First-principles data

ωB97M-V//ωB97X-D3(BJ) gives the gas-phase dissociation Nb(O)HEt2⁻ (rearranged) → Nb(O)Et2 + H⁻ (remark: not checked against measurements) a dissociation energy (T = 0 K) of 3.08 eV.